With rVV10, we obtain for Hf3W3Mo2N8 in Pm (remark: doubtful: it includes the strain energy of another functional's geometry) a W3MoN4–Hf3MoN4 mixing energy (Pmn21 endmembers as reference) of -125.1 meV/atom.